1. slab model of the orthorhombic Pca21 Hf₀.₅Zr₀.₅O₂ (011) surface (free-standing, 8 cation layers), polar c axis, alternating Hf and Zr planes, under +1.5% biaxial strain, clean surfaces: r²SCAN+rVV10 (remark: not checked against measurements; it may have no barrier to the lower form; only metastable) cation layer 7 effective coordination number (layers numbered from the +P face) 6.1, cation layer 8 effective coordination number (layers numbered from the +P face) 5.2